| compound | space group | functional | overall share of the conduction edge's spins on one axis in r2SCAN [%] | valley splitting of the valence edge in r2SCAN [meV] |
|---|---|---|---|---|
| monoclinic BiAg40Sb7S32 | Cm, No. 8 | r²SCAN with spin-orbit coupling | 89 | 0.000 |
| monoclinic Te2O5 | P21, No. 4 | r²SCAN with spin-orbit coupling | 58 | 0.000 |